detailed balance with unit sticking on rev-vdW-DF2 gives H$_2$O/RuAl(110) with mixed Al/Ru termination (remark: this method missed its lab check on binding energies) a log₁₀ of the desorption rate coefficient in s⁻¹ at 200 °C of 9.8, a log₁₀ of the desorption rate coefficient in s⁻¹ at 300 °C of 10.6 and a log₁₀ of the desorption rate coefficient in s⁻¹ at 400 °C of 11.1.
detailed balance with unit sticking on rev-vdW-DF2 gives Al(N(CH3)2)2F adsorbed on Al-terminated Ni2Al3(10-11) (remark: this method missed its lab check on binding energies) a log₁₀ of the desorption rate coefficient in s⁻¹ at 200 °C of -14.8, a log₁₀ of the desorption rate coefficient in s⁻¹ at 300 °C of -8.8 and a log₁₀ of the desorption rate coefficient in s⁻¹ at 400 °C of -4.6.
detailed balance with unit sticking on rev-vdW-DF2 gives adsorbed Al(CH$_3$)ClI on the Al/Cu-terminated (001) facet of the η2 phase of CuAl (lattice parameters a > c > b) (remark: this method missed its lab check on binding energies) a log₁₀ of the desorption rate coefficient in s⁻¹ at 200 °C of -4.3, a log₁₀ of the desorption rate coefficient in s⁻¹ at 300 °C of -0.5 and a log₁₀ of the desorption rate coefficient in s⁻¹ at 400 °C of 2.1.
detailed balance with unit sticking on rev-vdW-DF2 predicts that SiHCl$_3$ adsorbed on Si-terminated ZrSi$_2$(021) (axes c < a < b) (remark: this method missed its lab check on binding energies) has a log₁₀ of the desorption rate coefficient in s⁻¹ at 200 °C of 12.3, a log₁₀ of the desorption rate coefficient in s⁻¹ at 300 °C of 12.9 and a log₁₀ of the desorption rate coefficient in s⁻¹ at 400 °C of 13.2.
detailed balance with unit sticking on optB88-vdW//rev-vdW-DF2 predicts that HN(CH3)2 adsorbed on Pt(111) (remark: the same calculation in rev-vdW-DF2 missed its lab check on binding energies) has a log₁₀ of the desorption rate coefficient in s⁻¹ at 200 °C of 1.9, a log₁₀ of the desorption rate coefficient in s⁻¹ at 300 °C of 4.5 and a log₁₀ of the desorption rate coefficient in s⁻¹ at 400 °C of 6.3.
detailed balance with unit sticking on optB88-vdW//rev-vdW-DF2 gives Rh(MeCp)(chd) adsorbed on Rh(100) (chd: 1,3-cyclohexadiene) (remark: the same calculation in rev-vdW-DF2 missed its lab check on binding energies; an adsorbed state has a lower form, perhaps behind a barrier) a log₁₀ of the desorption rate coefficient in s⁻¹ at 200 °C of -1.1, a log₁₀ of the desorption rate coefficient in s⁻¹ at 300 °C of 2.1 and a log₁₀ of the desorption rate coefficient in s⁻¹ at 400 °C of 4.3.
detailed balance with unit sticking on rev-vdW-DF2 predicts that SiCl$_3$I* on NiSi(010) (Ni/Si termination, cell with b < a < c) (remark: this method missed its lab check on binding energies) has a log₁₀ of the desorption rate coefficient in s⁻¹ at 200 °C of 10.6, a log₁₀ of the desorption rate coefficient in s⁻¹ at 300 °C of 11.6 and a log₁₀ of the desorption rate coefficient in s⁻¹ at 400 °C of 12.2.
detailed balance with unit sticking on optB88-vdW//rev-vdW-DF2 gives Ir(cod)Cp adsorbed on Ir(211) (cod: 1,5-cyclooctadiene) (remark: the same calculation in rev-vdW-DF2 missed its lab check on binding energies; an adsorbate's ring lies on the surface, and has nearly left its metal) a log₁₀ of the desorption rate coefficient in s⁻¹ at 200 °C of -22.7, a log₁₀ of the desorption rate coefficient in s⁻¹ at 300 °C of -15.4 and a log₁₀ of the desorption rate coefficient in s⁻¹ at 400 °C of -10.3.
detailed balance with unit sticking on rev-vdW-DF2 gives SiF3CH3 adsorbed on Co/Si-terminated CoSi2(110) (remark: this method missed its lab check on binding energies) a log₁₀ of the desorption rate coefficient in s⁻¹ at 200 °C of 12.8, a log₁₀ of the desorption rate coefficient in s⁻¹ at 300 °C of 13.2 and a log₁₀ of the desorption rate coefficient in s⁻¹ at 400 °C of 13.4.
detailed balance with unit sticking on r²SCAN+rVV10//rev-vdW-DF2 gives Al(C$_2$H$_5$)I$_2$ on Al-terminated D0₂₃-ZrAl$_3$(110) (remark: the same calculation in rev-vdW-DF2 missed its lab check on binding energies; some starts fell apart, so it may be short-lived) a log₁₀ of the desorption rate coefficient in s⁻¹ at 200 °C of -5.6, a log₁₀ of the desorption rate coefficient in s⁻¹ at 300 °C of -1.5 and a log₁₀ of the desorption rate coefficient in s⁻¹ at 400 °C of 1.3.
detailed balance with unit sticking on rev-vdW-DF2 gives Al(CH$_3$)$_2$Cl on the (101) face of Al/Cu-terminated θ-CuAl$_2$ (remark: this method missed its lab check on binding energies) a log₁₀ of the desorption rate coefficient in s⁻¹ at 200 °C of 4.3, a log₁₀ of the desorption rate coefficient in s⁻¹ at 300 °C of 6.4 and a log₁₀ of the desorption rate coefficient in s⁻¹ at 400 °C of 7.9.
detailed balance with unit sticking on optB88-vdW//rev-vdW-DF2 predicts that the cyclopentadienyl complex Al(CH$_3$CH(CH$_2$)CH$_3$)2Cp adsorbed on the Al-terminated (100) surface of NiAl (remark: the same calculation in rev-vdW-DF2 missed its lab check on binding energies; a bond is so stretched that an adsorbate may be little more than its pieces; an adsorbate's ring lies on the surface, and has nearly left its metal) has a log₁₀ of the desorption rate coefficient in s⁻¹ at 200 °C of -12.9, a log₁₀ of the desorption rate coefficient in s⁻¹ at 300 °C of -7.0 and a log₁₀ of the desorption rate coefficient in s⁻¹ at 400 °C of -3.0.